[PET-OMAD-S (machine-learned potential)] intermetallic KPbBi (P6_3mc, no. 186): minimum optical phonon frequency ω_min at the Γ point (imaginary modes negative) = 24.05 cm-1
[PBEsol] delta′-Ti2N (I41/amd), (101) surface, 14.9 Å film: density of states N(E) averaged over approximately E_F ± 0.2 eV = 0.702 states/eV per atom
[r²SCAN+rVV10] intermetallic Sr4Mg3Al (P4/mmm, no. 123), (110) slab, film 11.4 angstroms in thickness: workfunction = 2.80 eV
[PBEsol] calcium cobalt fluoride (CaCoF4) (I4_1/a, no. 88): calculated band gap E_g = 1.10 eV
[PET-MAD-S 1.6 (machine-learned potential)] radium tungsten fluoride (RaWF6) (R-3m, no. 166), (11-20) slab, film 3.8 angstroms in thickness: surface energy = 0.36 J/m²
[r2SCAN] barium thorium copper sulfide (Ba2ThCu2S5) (C2/m, no. 12), Mn atom occupying a Cu lattice site (MnCu), site fraction 1/6: total spin moment per cell = 4 Bohr magnetons, maximum local spin moment = 3.959 Bohr magnetons
[HSE06] Ge7S2SeTe4 (Cm, no. 8), neutral S-on-Ge antisite defect (SGe) (site 7 of 7), 42-atom supercell, referenced to the pure elements (remark: doubtful: it includes the strain energy of another functional's geometry): ΔE_f = 1.24 eV
[PBEsol] MgVO3 (Cmcm): compression modulus = 116 GPa
[SCAN+rVV10] hafnium tantalum niobium oxide (Hf2TaNbO8) (Cmm2, no. 35), neutral vacant O site (VO) (site 4 of 4), cell size N_atoms = 24 (remark: doubtful: the average over energy may be far from the value at the Fermi level itself, and can even change the other way): density of states N(E) averaged over approximately E_F ± 0.4 eV = 0.312 states/eV per atom
[HSE06] MoSi2C3 (P6_3mc, no. 186), neutral Si-on-Mo antisite defect (SiMo), 48-atom supercell, referenced to the pure elements (remark: doubtful: it includes the strain energy of another functional's geometry): ΔE_f = -0.68 eV
[PBEsol] intermetallic Nb6WRh (I4/mmm, no. 139): density of states N(E) averaged over approximately E_F ± 0.2 eV = 0.739 states/eV per atom, modulus of rigidity (Hill average) = 77.91 GPa, Young's modulus E in the Hill approximation = 208.4 GPa, C11 = 312.0 GPa, C12 = 181.9 GPa, C13 = 151.8 GPa
[HSE06] intermetallic La2Rh3PdGa4 (C222, no. 21), Ge atom occupying a Ga lattice site (GeGa) (site 1 of 3), site fraction 1/12: substitutional energy = -0.05 eV
[LDA] intermetallic TiNbWAl (P4mm, no. 99) (remark: doubtful: it includes the strain energy of another functional's geometry): ΔE_f = -0.23 eV atom⁻¹
[mBEEF] SnAgBaNaSe4 (I-4, no. 82): calculated band gap E_g = 1.32 eV
[r²SCAN+D3(BJ)-ATM] strontium iridium silicide (SrIrSi) (P2_13, no. 198): density of states N(E) averaged over approximately E_F ± 0.4 eV = 0.556 states/eV per atom
[r²SCAN+rVV10] intermetallic Ti2Ru (I4/mmm, no. 139): density of states N(E) averaged over approximately E_F ± 0.2 eV = 0.955 states/eV per atom, average v_F = 3.082 10⁵ m/s
[HSE06] intermetallic IrCo (I4_1/amd, no. 141), (001) slab, film 5.6 angstroms in thickness (remark: doubtful): workfunction = 4.97 eV
[PBEsol] LaYRh2Ge4 (C2/m), Si substituting for Ge (site 2 of 3), 1 in 16: density of states N(E) averaged over approximately E_F ± 0.4 eV = 0.440 states/eV per atom
[HSE03] Nb4ZnSnC2 (P-6m2), Cu substituting for Zn, 1 in 4: density of states N(E) averaged over approximately E_F ± 0.4 eV = 0.406 states/eV per atom
[PET-OMat-S (machine-learned potential)] Rb2YScS4 (P-3m1), (11-20) surface, 9.8 Å film: surface energy = 0.48 J/m²
[PBEsol] Ga6P5As (P31m), (10-10) surface, 17.4 Å film: EA = 3.96 eV
[GFN1-xTB (tight binding)] titanium selenide (Ti3Se4) (P6_3/m, no. 176), Hf atom occupying a Ti lattice site (HfTi), site fraction 1/12: density of states N(E) averaged over approximately E_F ± 0.4 eV = 2.728 states/eV per atom
[HSE06] Ga2Na2O2SSe (Pm, no. 6), neutral S-on-Se antisite defect (SSe), cell size N_atoms = 32: calculated widest band gap in the vicinity of the Fermi level = 3.618 eV, calculated energy separation between the highest filled and lowest empty states = 3.618 eV
[HISS] intermetallic PdAu2Al6 (C2/m, no. 12), neutral vacant Al site (VAl) (next to 6 Al, 2 Au and 2 Pd), cell size N_atoms = 45: density of states N(E) averaged over approximately E_F ± 0.4 eV = 0.283 states/eV per atom